DFT results

Sr$_{2}$TaN$_{3}$ (space group Cmc2$_{1}$, #36) by r2SCAN meta-GGA => ε$_{∞}$ 4.88, ε$_{ionic}$ 5.74, refr. index 2.21, birefringence Δn 0.018, reflectance in the transparent region below the gap 0.142, electronic dipole polarizability 15.2 Å³ per formula unit
DyAlO$_{3}$ perovskite by HSE06 hybrid DFT => ε$_{∞}$ 3.74, refr. index 1.93, birefringence Δn 0.029, reflectance in the transparent region below the gap 0.101, electronic dipole polarizability 5.77 Å³ per formula unit
Gd$_{2}$S$_{3}$ (space group Pnma, #62) by HSE06 hybrid DFT => ε$_{∞}$ 6.88, refr. index 2.62, birefringence Δn 0.036, reflectance in the transparent region below the gap 0.201, electronic dipole polarizability 17.6 Å³ per formula unit
marcasite-type RuAs2 (space group Pnnm) by r2SCAN meta-GGA => ε$_{∞}$ 19.8, ε$_{ionic}$ 11.9, refr. index 4.45, birefringence Δn 0.750, reflectance in the transparent region below the gap 0.400, electronic dipole polarizability 10.4 Å³ per formula unit
CaFe2O4-type SrIn$_{2}$O$_{4}$ by r2SCAN meta-GGA => ε$_{∞}$ 4.19, ε$_{ionic}$ 9.09, refr. index 2.05, birefringence Δn 0.047, reflectance in the transparent region below the gap 0.118, electronic dipole polarizability 11.4 Å³ per formula unit
Y$_{2}$FeCrO$_{6}$ (space group P2$_{1}$/c, #14) by HSE06 hybrid DFT => ε$_{∞}$ 4.81, refr. index 2.19, birefringence Δn 0.047, reflectance in the transparent region below the gap 0.140, electronic dipole polarizability 14.9 Å³ per formula unit
MnV(PO$_{4}$)$_{2}$F$_{2}$ (space group P$\bar{1}$, #2) by HSE06 hybrid DFT => ε$_{∞}$ 3.98, refr. index 2.00, birefringence Δn 0.360, reflectance in the transparent region below the gap 0.111, electronic dipole polarizability 19.8 Å³ per formula unit
BaAgBiTe$_{3}$ (space group P2$_{1}$/m, #11) by r2SCAN and r2SCAN+rVV10 => ε$_{∞}$ 10.7, ε$_{ionic}$ 18.1, refr. index 3.27, birefringence Δn 0.559, reflectance in the transparent region below the gap 0.283, electronic dipole polarizability 37.4 Å³ per formula unit
C$_{12}$H$_{8}$Cl$_{2}$MnN$_{4}$ (space group P2$_{1}$/c, #14) by HSE06 hybrid DFT => ε$_{∞}$ 2.89, refr. index 1.70, birefringence Δn 0.292, reflectance in the transparent region below the gap 0.067, electronic dipole polarizability 28.7 Å³ per formula unit
RbCa$_{2}$Ta$_{3}$O$_{10}$ (space group P4/mmm, #123) by HSE06 hybrid DFT => ε$_{∞}$ 3.63, refr. index 1.91, birefringence Δn 0.071, reflectance in the transparent region below the gap 0.097, electronic dipole polarizability 25.7 Å³ per formula unit
half-Heusler HoNiSb by r2SCAN meta-GGA => ε$_{∞}$ 16.7, ε$_{ionic}$ 2.96, refr. index 4.09, birefringence Δn 0.000, reflectance in the transparent region below the gap 0.368, electronic dipole polarizability 12.5 Å³ per formula unit
Gd$_{3}$AuO$_{6}$ (space group P$\bar{1}$, #2) by HSE06 hybrid DFT => ε$_{∞}$ 4.45, refr. index 2.11, birefringence Δn 0.277, reflectance in the transparent region below the gap 0.127, electronic dipole polarizability 18.0 Å³ per formula unit
Li$_{2}$ZrF$_{6}$ (space group C2/c, #15) by HSE06 hybrid DFT => ε$_{∞}$ 2.33, refr. index 1.53, birefringence Δn 0.044, reflectance in the transparent region below the gap 0.043, electronic dipole polarizability 6.71 Å³ per formula unit
Al$_{2}$Mo$_{3}$O$_{12}$ (space group Pbcn, #60) by HSE06 hybrid DFT => ε$_{∞}$ 2.94, refr. index 1.71, birefringence Δn 0.022, reflectance in the transparent region below the gap 0.069, electronic dipole polarizability 24.3 Å³ per formula unit
ZrMoO$_{5}$ (space group C2/c, #15) by HSE06 hybrid DFT => ε$_{∞}$ 3.53, refr. index 1.88, birefringence Δn 0.180, reflectance in the transparent region below the gap 0.093, electronic dipole polarizability 12.6 Å³ per formula unit
CaMgP$_{2}$O$_{7}$ (space group P$\bar{1}$, #2) by r2SCAN meta-GGA => ε$_{∞}$ 2.68, ε$_{ionic}$ 5.54, refr. index 1.64, birefringence Δn 0.025, reflectance in the transparent region below the gap 0.059, electronic dipole polarizability 10.8 Å³ per formula unit